Computed values

rev-vdW-DF2 run on the reaction Ir(CH2CHCH2)* + O* → Ir(CH2CHCH)* + OH* on Ir(100) (remark: this method puts whole depositions too far uphill) finished: reaction energy relative to isolated adsorbed species, without coadsorbate interactions = -0.31 eV
r2SCAN run on amorphous oxide with a metal composition of In:Ga:Zn = 3:2:1, Ga atom (bonded to 4 O at 1.84 to 1.91 Å), sample 5, generated by quenching, no defect introduced (remark: such values missed their lab check; a learned potential made the glass) finished: C_Q(⁷¹Ga) = 15.1 MHz, electric field gradient asymmetry parameter = 0.28
DD-PBE0 on r2SCAN geometries run on Co interstitial in a-As2Se3, Fermi level in the centre of the gap (remark: the same calculation in r2SCAN missed its lab check; a learned potential made the glass; the guest binds to a flaw of the glass in some cells) finished: equilibrium charge state = 0.00 e
LAK on r2SCAN geometries run on amorphous In-Ga-Zn oxide (In:Ga:Zn = 1:2:1), O atom (bonded to 1 In, 1 Ga and 1 Zn; 2.87 Å from the defect) at interstitial H (charge -1; as H on metal; nearest metals Zn at 1.7 Å, Ga at 1.9 Å, Zn at 2.4 Å, Ga at 2.5 Å and In at 3.4 Å) (remark: such values missed their lab check; a learned potential made the glass; usually not the lowest form at this charge) finished: nuclear quadrupole coupling constant C_Q of ¹⁷O = 3.73 MHz
ωB97M-V//ωB97X-D3(BJ) run on gaseous La(NH2)(NMe2)2, name: amidobis(dimethylamido)lanthanum finished: N 2p component of the MO emptied upon vertical ionization = 73 %, H 1s component of the MO emptied upon vertical ionization = 18 %, La 5d component of the MO emptied upon vertical ionization = 4 %, RMS radius of the orbital vacated by vertical ionization = 1.9 Å
r2SCAN run on Ga DB (N_3 back-bonds) with added H, SiO2 on polar GaN, near-interface, d = 0.6 Å into GaN, interface 1: Ga-polar GaN(0001)/SiO2 (remark: one site in one model; this method missed its lab check) finished: Ga–H bond length in charge state 0 = 1.526 Å, harmonic Ga–H stretching wavenumber in charge state 0 = 2149 cm^-1, fundamental Ga-H stretch frequency (anharmonic), charge state 0 = 2109 cm^-1, harmonic ν(Ga-D) at q = 0 = 1531 cm^-1, Ga-D stretch frequency including anharmonicity, defect charge 0 = 1510 cm^-1
LAK ΔSCF on r2SCAN geometries run on amorphous HfO2 between Ti3AlC(001) electrodes, Al atom (bonded to 1 H at 1.78 Å, 1 O at 1.97 Å and 4 Ti at 2.74 to 2.88 Å; bonded to the added H; in the electrode's outer plane) at interstitial H (0.9 Å outside the electrode's outer plane) in a stack (remark: atoms' shifts narrowly missed their lab check; one small model of the interface; the stack's own moments are left out; the frozen core made Al's shifts 12% off in test molecules) finished: Al 2p chemical shift relative to the same atom in the absence of the defect = 0.17 eV
LDA on r2SCAN+rVV10 geometries run on a free-standing (001) film of 6 cation layers cut from polar orthorhombic (Pca21) Hf0.5Zr0.5O2, polar axis c, Hf and Zr in alternate planes, with 1 × (O replaced by 2 Cl) on each face per 26 Å² cell, faces named by its polarization as cut (remark: not checked against measurements; the film left that phase as it relaxed, and what it became depends on the search) finished: E_vac(P+ face) − E_vac(P− face) = -0.16 eV
PBEsol on r2SCAN+rVV10 geometries run on freestanding (210)-oriented antipolar Pbca ZrO2 thin film with a thickness of 8 cation layers, 3 adsorbed H2O per face per 74 Å² surface unit cell, indices based on a 10.1 × 5.3 × 5.1 Å unit cell (remark: the same calculation in r2SCAN+rVV10 missed its lab check) finished: surface formation energy (mean of both faces, relative to the crystal and free H2O at 0 K) = 0.44 J/m², binding energy per adsorbed H2O relative to the pristine film (negative for favorable binding) = -1.643 eV
r2SCAN run on monoclinic HfO2 in P21/c, W on Hf's site next to interstitial H, net spin 2 μB at charge -1 and 1 μB at charge -2, in a metastable form at charge -2 (remark: one charge would lose its carrier to a band; such values missed their lab check) finished: relaxation energy in charge state -1, from the equilibrium geometry of charge state -2 = 1.08 eV, Huang–Rhys factor on the q = -1 potential energy surface, starting from the q = -2 structure = 36, effective phonon energy ħΩ in charge state -1, along the -1/-2 configuration coordinate = 24 meV, effective phonon energy ħΩ in charge state -2, along the -1/-2 configuration coordinate = 22 meV
HSE06 run on Al7BN8 in Cm, Fe interstitial (Fe_{i}), chemically ordered alloy (remark: a lower state may be missing; less sure for a partly filled d or f shell; a charge may not be stable; the carriers may be the host's own; the host's gap may be too narrow; this method missed its lab check) finished: (2-/3-) charge transition level above the VBM = 4.93 eV, (2-/3-) charge transition level below the CBM = 0.11 eV
TASK on r2SCAN geometries run on GaAlAs2 in the P-4m2 structure with 6.25% substitution of Al by Zn (6.8×10²⁰ cm⁻³), neutral dopants arranged periodically in an ordered alloy, fixed undoped r2SCAN cell, without spin-orbit interaction (remark: not checked against measurements) finished: number of mobile holes per impurity atom = 1